{"compound": "monoclinic CoNa₂SiO₄", "method": "r2SCAN+U", "calculated energy band gap [eV]": 3.21}
{"compound": "HfOS", "space_group": "P4/nmm", "method": "DFT (PBE)", "atomic volume [Å^3/atom]": 13.7}
{"compound": "VPa₂N₃", "space_group": "Immm", "method": "r2SCAN meta-GGA", "largest site-resolved magnetic moment [Bohr magnetons]": 1.17, "saturation magnetic polarisation Js [T]": 0.00, "modulus of the electron spin polarization P(EF) [%]": 0.0, "energy of the lowest non-ferromagnetic order relative to the ferromagnetic state [meV per magnetic atom]": -127}
{"compound": "TaO", "space_group": "Pm-3m", "method": "r2SCAN meta-GGA", "heat of formation [eV/atom]": -2.16}
{"compound": "YAuSn", "space_group": "P63mc", "method": "r2SCAN meta-GGA", "volumetric mass density [g/cm3]": 9.51, "decomposition energy (negative if stable) [meV per atom]": 51, "cohesive energy Ec [eV/atom]": 4.51, "total DOS at the Fermi energy [per eV per atom]": 0.12}
{"compound": "ScCuS₂", "space_group": "I-42d", "method": "HSEsol", "net magnetization [Bohr magnetons per atom]": 0.00}
{"compound": "Be₄MgCN₂", "space_group": "R-3m", "method": "r2SCAN meta-GGA", "volumetric mass density [g/cm3]": 2.86, "decomposition energy (negative if stable) [meV per atom]": 13, "cohesive energy Ec [eV/atom]": 5.12}
{"compound": "Zr6FeSb", "space_group": "P42/mnm", "method": "r2SCAN meta-GGA", "atomic volume [Å^3/atom]": 21.2}
{"compound": "Al₃BeSiN₅", "space_group": "P1", "method": "HSE06 hybrid DFT", "calculated energy band gap [eV]": 6.27}
{"compound": "MoCuO₄", "space_group": "I4₁/a", "method": "r2SCAN meta-GGA", "net magnetization [Bohr magnetons per atom]": 0.00}
{"compound": "NiAlSi", "space_group": "F-43m", "method": "the RPA on formation and cohesion (on PBE's orbitals)", "RPA-calculated E_form [eV/atom]": -0.45, "RPA cohesive energy [eV/atom]": 4.33}
{"compound": "RuAgF₇", "space_group": "P6₃mc", "method": "r2SCAN+rVV10", "heat of formation [eV/atom]": -1.72}